Computed values

Calculations on the gas-phase protolysis TaF3I2 + HI → TaF2I3 + HF with ωB97M-V//ωB97X-D3(BJ) yield an Eckart tunnelling correction κ for the highest-energy TS at 100 °C of 1.2, an Eckart tunnelling correction κ for the highest-energy TS at 200 °C of 1.1, an Eckart tunnelling correction κ for the highest-energy TS at 300 °C of 1.1 and an Eckart tunnelling correction κ for the highest-energy TS at 400 °C of 1.

With ωB97M-V//ωB97X-D3(BJ), we obtain for the gas-phase formation of NbHI4 and SiHCl2I from NbI5 and SiH2Cl2 via ligand exchange an Eckart tunnelling correction κ for the highest-energy TS at 100 °C of 1, an Eckart tunnelling correction κ for the highest-energy TS at 200 °C of 1, an Eckart tunnelling correction κ for the highest-energy TS at 300 °C of 1 and an Eckart tunnelling correction κ for the highest-energy TS at 400 °C of 1.

Calculations on the gas-phase abstraction Rh(EtCp)(CO)2 + Cl → Rh(cyclo[C(CH2CH2)CHCHCHCH])(CO)2 + HCl with ωB97M-V//ωB97X-D3(BJ) yield an Eckart tunnelling correction κ for the highest-energy TS at 100 °C of 1, an Eckart tunnelling correction κ for the highest-energy TS at 200 °C of 1, an Eckart tunnelling correction κ for the highest-energy TS at 300 °C of 1 and an Eckart tunnelling correction κ for the highest-energy TS at 400 °C of 1.

Calculations on the gas-phase abstraction Rh(EtCp)(chd) + F → Rh(cyclo[C(CHCH3)CHCHCHCH])(chd) + HF (chd: 1,3-cyclohexadiene) with ωB97M-V//ωB97X-D3(BJ) yield an Eckart tunnelling correction κ for the highest-energy TS at 100 °C of 1, an Eckart tunnelling correction κ for the highest-energy TS at 200 °C of 1, an Eckart tunnelling correction κ for the highest-energy TS at 300 °C of 1 and an Eckart tunnelling correction κ for the highest-energy TS at 400 °C of 1.

Calculations on the gas-phase protolysis Pt(CH3)2(cod) + HN(CH3)2 → Pt(N(CH3)2)(CH3)(cod) + CH4 (cod: 1,5-cyclooctadiene) with ωB97M-V//ωB97X-D3(BJ) yield an Eckart tunnelling correction κ for the highest-energy TS at 100 °C of 10, an Eckart tunnelling correction κ for the highest-energy TS at 200 °C of 3.3, an Eckart tunnelling correction κ for the highest-energy TS at 300 °C of 2.1 and an Eckart tunnelling correction κ for the highest-energy TS at 400 °C of 1.7.

With ωB97M-V//ωB97X-D3(BJ), we obtain for the gas-phase reaction Ru(C2H5)Cp(CO)2 + SiH3OH → Ru(OSiH3)Cp(CO)2 + C2H6 (second reactant: a molecular model of a lone silanol, in its smallest model; surface modeled: silica) an Eckart tunnelling correction κ for the highest-energy TS at 100 °C of 1.2, an Eckart tunnelling correction κ for the highest-energy TS at 200 °C of 1.1, an Eckart tunnelling correction κ for the highest-energy TS at 300 °C of 1.1 and an Eckart tunnelling correction κ for the highest-energy TS at 400 °C of 1.

Calculations on the gas-phase protolysis SnClF + HF → SnF2 + HCl with ωB97M-V//ωB97X-D3(BJ) yield an Eckart tunnelling correction κ for the highest-energy TS at 100 °C of 1, an Eckart tunnelling correction κ for the highest-energy TS at 200 °C of 1, an Eckart tunnelling correction κ for the highest-energy TS at 300 °C of 1 and an Eckart tunnelling correction κ for the highest-energy TS at 400 °C of 1.

Calculations on the bimolecular gas-phase abstraction step SiCl3 + YCl3 → SiCl4 + YCl2 with ωB97M-V//ωB97X-D3(BJ) yield an Eckart tunnelling correction κ for the highest-energy TS at 100 °C of 1, an Eckart tunnelling correction κ for the highest-energy TS at 200 °C of 1, an Eckart tunnelling correction κ for the highest-energy TS at 300 °C of 1 and an Eckart tunnelling correction κ for the highest-energy TS at 400 °C of 1.

With ωB97M-V//ωB97X-D3(BJ), we obtain for the gas-phase abstraction Sc(N(CH3)2)3 + H → Sc(CH3NCH2)(N(CH3)2)2 + H2 an Eckart tunnelling correction κ for the highest-energy TS at 100 °C of 1, an Eckart tunnelling correction κ for the highest-energy TS at 200 °C of 1, an Eckart tunnelling correction κ for the highest-energy TS at 300 °C of 1 and an Eckart tunnelling correction κ for the highest-energy TS at 400 °C of 1.

With ωB97M-V//ωB97X-D3(BJ), we obtain for the gas-phase protolysis Ta(CH3)3Cl2 + N2H4 → Ta(NH2NH)(CH3)3Cl + HCl an Eckart tunnelling correction κ for the highest-energy TS at 100 °C of 1, an Eckart tunnelling correction κ for the highest-energy TS at 200 °C of 1, an Eckart tunnelling correction κ for the highest-energy TS at 300 °C of 1 and an Eckart tunnelling correction κ for the highest-energy TS at 400 °C of 1.

Calculations on the reaction of TaF5 with HBr to form TaBrF4 and HF in the gas phase with ωB97M-V//ωB97X-D3(BJ) yield an Eckart tunnelling correction κ for the highest-energy TS at 100 °C of 1, an Eckart tunnelling correction κ for the highest-energy TS at 200 °C of 1, an Eckart tunnelling correction κ for the highest-energy TS at 300 °C of 1 and an Eckart tunnelling correction κ for the highest-energy TS at 400 °C of 1.

With ωB97M-V//ωB97X-D3(BJ), we obtain for the reaction of MoO2BrI with HI to form MoO2I2 and HBr in the gas phase an Eckart tunnelling correction κ for the highest-energy TS at 100 °C of 1.2, an Eckart tunnelling correction κ for the highest-energy TS at 200 °C of 1.1, an Eckart tunnelling correction κ for the highest-energy TS at 300 °C of 1.1 and an Eckart tunnelling correction κ for the highest-energy TS at 400 °C of 1.1.

With ωB97M-V//ωB97X-D3(BJ), we obtain for the gas-phase oxidative addition Rh(CH2CHCH2)(CO) + HF → RhH(CH2CHCH2)F(CO) an Eckart tunnelling correction κ for the highest-energy TS at 100 °C of 2, an Eckart tunnelling correction κ for the highest-energy TS at 200 °C of 1.5, an Eckart tunnelling correction κ for the highest-energy TS at 300 °C of 1.3 and an Eckart tunnelling correction κ for the highest-energy TS at 400 °C of 1.2.

Calculations on the reaction of Ti(CH3)Cl3 with HI to form TiCl3I and CH4 in the gas phase with ωB97M-V//ωB97X-D3(BJ) yield an Eckart tunnelling correction κ for the highest-energy TS at 100 °C of 1.1, an Eckart tunnelling correction κ for the highest-energy TS at 200 °C of 1.1, an Eckart tunnelling correction κ for the highest-energy TS at 300 °C of 1 and an Eckart tunnelling correction κ for the highest-energy TS at 400 °C of 1.

Calculations on the gas-phase abstraction Cu(P(CH3)3)(acac) + O → Cu(CH3C(O)CHC(CH2)O)(P(CH3)3) + OH (acac: acetylacetonate) with ωB97M-V//ωB97X-D3(BJ) yield an Eckart tunnelling correction κ for the highest-energy TS at 100 °C of 1, an Eckart tunnelling correction κ for the highest-energy TS at 200 °C of 1, an Eckart tunnelling correction κ for the highest-energy TS at 300 °C of 1 and an Eckart tunnelling correction κ for the highest-energy TS at 400 °C of 1.

With ωB97M-V//ωB97X-D3(BJ), we obtain for the reaction of ReF6 with H2O2 to form Re(OOH)F5 and HF in the gas phase an Eckart tunnelling correction κ for the highest-energy TS at 100 °C of 1, an Eckart tunnelling correction κ for the highest-energy TS at 200 °C of 1, an Eckart tunnelling correction κ for the highest-energy TS at 300 °C of 1 and an Eckart tunnelling correction κ for the highest-energy TS at 400 °C of 1.

Calculations on gas-phase CH3OH activation by IrCl(CO)3 through oxidative addition to yield IrH(CH3O)Cl(CO)3 with ωB97M-V//ωB97X-D3(BJ) yield an Eckart tunnelling correction κ for the highest-energy TS at 100 °C of 4.9, an Eckart tunnelling correction κ for the highest-energy TS at 200 °C of 2.4, an Eckart tunnelling correction κ for the highest-energy TS at 300 °C of 1.8 and an Eckart tunnelling correction κ for the highest-energy TS at 400 °C of 1.5.

Calculations on the reaction of RhF6 with CH3CH2OH to form Rh(CH3CH2O)F5 and HF in the gas phase with ωB97M-V//ωB97X-D3(BJ) yield an Eckart tunneling factor at the highest transition state at 100 °C, quartet path of 1, an Eckart tunneling factor at the highest transition state at 200 °C, quartet path of 1, an Eckart tunneling factor at the highest transition state at 300 °C, quartet path of 1 and an Eckart tunneling factor at the highest transition state at 400 °C, quartet path of 1.

With ωB97M-V//ωB97X-D3(BJ), we obtain for the gas-phase formation of Mo(CH2CHCH2)3(CH3) and Al(CH2CHCH2)(CH3)2 from Mo(CH2CHCH2)4 and Al(CH3)3 via ligand exchange an Eckart tunnelling correction κ for the highest-energy TS at 100 °C of 1.1, an Eckart tunnelling correction κ for the highest-energy TS at 200 °C of 1.1, an Eckart tunnelling correction κ for the highest-energy TS at 300 °C of 1.1 and an Eckart tunnelling correction κ for the highest-energy TS at 400 °C of 1.

Calculations on the gas-phase formation of SnH3Cl and AlH2Cl from SnH2Cl2 and AlH3 via ligand exchange with ωB97M-V//ωB97X-D3(BJ) yield an Eckart tunnelling correction κ for the highest-energy TS at 100 °C of 1, an Eckart tunnelling correction κ for the highest-energy TS at 200 °C of 1, an Eckart tunnelling correction κ for the highest-energy TS at 300 °C of 1 and an Eckart tunnelling correction κ for the highest-energy TS at 400 °C of 1.

With ωB97M-V//ωB97X-D3(BJ), we obtain for the gas-phase formation of Ti(CH3)Br3 and In(CH3)2Br from TiBr4 and In(CH3)3 via ligand exchange an Eckart tunnelling correction κ for the highest-energy TS at 100 °C of 1, an Eckart tunnelling correction κ for the highest-energy TS at 200 °C of 1, an Eckart tunnelling correction κ for the highest-energy TS at 300 °C of 1 and an Eckart tunnelling correction κ for the highest-energy TS at 400 °C of 1.

With ωB97M-V//ωB97X-D3(BJ), we obtain for the reaction of SnH2Cl2 with H2 to form SnH3Cl and HCl in the gas phase an Eckart tunnelling correction κ for the highest-energy TS at 100 °C of 2.1, an Eckart tunnelling correction κ for the highest-energy TS at 200 °C of 1.5, an Eckart tunnelling correction κ for the highest-energy TS at 300 °C of 1.3 and an Eckart tunnelling correction κ for the highest-energy TS at 400 °C of 1.2.

Calculations on the gas-phase protolysis HfI4 + CH3SH → Hf(CH3S)I3 + HI with ωB97M-V//ωB97X-D3(BJ) yield an Eckart tunnelling correction κ for the highest-energy TS at 100 °C of 1.1, an Eckart tunnelling correction κ for the highest-energy TS at 200 °C of 1.1, an Eckart tunnelling correction κ for the highest-energy TS at 300 °C of 1.1 and an Eckart tunnelling correction κ for the highest-energy TS at 400 °C of 1.

Calculations on the gas-phase reaction of HfCl4 with (CH3)2NNH2 to form Hf(CH3N(CH3)NH)Cl3 by proton transfer and HCl elimination with ωB97M-V//ωB97X-D3(BJ) yield an Eckart tunnelling correction κ for the highest-energy TS at 100 °C of 1, an Eckart tunnelling correction κ for the highest-energy TS at 200 °C of 1, an Eckart tunnelling correction κ for the highest-energy TS at 300 °C of 1 and an Eckart tunnelling correction κ for the highest-energy TS at 400 °C of 1.